- Ga$_5$P$_4$As [I-4m2]: GGA-PBEsol lowest optical phonon at the zone centre (negative if imaginary) 67.12 cm⁻¹, mean electronic relative permittivity 11.18, long-wavelength refractive index (mean over directions) 3.343
- Au6CuAl2 [Fmmm]: EAM (force field) (remark: doubtful: it relaxed to a cell whose proportions differ from the given one's by over 8%) lowest optical phonon at the zone centre (negative if imaginary) 65.05 cm⁻¹
- Zr$_3$O$_2$ [R-3c]: SevenNet-l3i5 (machine-learned potential) lowest optical phonon at the zone centre (negative if imaginary) 104.7 cm⁻¹
- BaSrPdAl [R3m]: GGA-PBEsol lowest optical phonon at the zone centre (negative if imaginary) 54.04 cm⁻¹
- CuIn2PSe2 [I-4m2]: SevenNet-0 (machine-learned potential) lowest optical phonon at the zone centre (negative if imaginary) 48.63 cm⁻¹
- Cs$_2$GeCl$_5$Br [I4mm]: MACE-MPA-0 (machine-learned potential) lowest optical phonon at the zone centre (negative if imaginary) 35.21 cm⁻¹
- KNaPdSe$_2$ [Cmc2$_1$]: GGA-PBEsol lowest optical phonon at the zone centre (negative if imaginary) 37.33 cm⁻¹
- TiGeN2O [Cc]: MACE-MPA-0+D3(BJ) (machine-learned potential) lowest optical phonon at the zone centre (negative if imaginary) 118.6 cm⁻¹